## MnSmCsSe3 (Cmcm)
PBEsol+DMFT at 600 K, paramagnetic results
remark: 4f moments left out; 4f levels left out
maximum instantaneous local moment along a single axis (DMFT): 4.74 μ_B
largest dynamically screened local magnetic moment along a single axis in the paramagnetic phase (DMFT): 4.7 μ_B
paramagnetic bandgap E_g calculated with DMFT: 2.4 eV

## CrAlCa2O5 (Ima2)
PBEsol+DMFT at 600 K, paramagnetic results
maximum instantaneous local moment along a single axis (DMFT): 3.03 μ_B
largest dynamically screened local magnetic moment along a single axis in the paramagnetic phase (DMFT): 2.9 μ_B
paramagnetic bandgap E_g calculated with DMFT: 2.4 eV

## rocksalt manganous sulfide
PBEsol+DMFT at 600 K, paramagnetic results
maximum instantaneous local moment along a single axis (DMFT): 4.79 μ_B
largest dynamically screened local magnetic moment along a single axis in the paramagnetic phase (DMFT): 4.8 μ_B
paramagnetic bandgap E_g calculated with DMFT: 2.6 eV

## NiBa2TeO6 (R-3m)
PBEsol+DMFT at 600 K, paramagnetic results
maximum instantaneous local moment along a single axis (DMFT): 1.91 μ_B
largest dynamically screened local magnetic moment along a single axis in the paramagnetic phase (DMFT): 1.9 μ_B
paramagnetic bandgap E_g calculated with DMFT: 2.9 eV

## CoMgO2 (P21/m)
PBEsol+DMFT at 600 K, paramagnetic results
maximum instantaneous local moment along a single axis (DMFT): 2.90 μ_B
largest dynamically screened local magnetic moment along a single axis in the paramagnetic phase (DMFT): 2.9 μ_B
paramagnetic bandgap E_g calculated with DMFT: 4.0 eV

## Sr3NiTa2O9 (P-3m1)
PBEsol+DMFT at 600 K, paramagnetic results
maximum instantaneous local moment along a single axis (DMFT): 1.90 μ_B
largest dynamically screened local magnetic moment along a single axis in the paramagnetic phase (DMFT): 1.9 μ_B
paramagnetic bandgap E_g calculated with DMFT: 3.4 eV

## CoSeO4·H2O (C2/c)
PBEsol+DMFT at 600 K, paramagnetic results
maximum instantaneous local moment along a single axis (DMFT): 2.90 μ_B
largest dynamically screened local magnetic moment along a single axis in the paramagnetic phase (DMFT): 2.9 μ_B
paramagnetic bandgap E_g calculated with DMFT: 3.2 eV

## Mn7BiO12 (Im-3)
PBEsol+DMFT at 600 K, paramagnetic results
maximum instantaneous local moment along a single axis (DMFT): 4.02 μ_B
largest dynamically screened local magnetic moment along a single axis in the paramagnetic phase (DMFT): 3.9 μ_B
paramagnetic DMFT band gap: 0.0 eV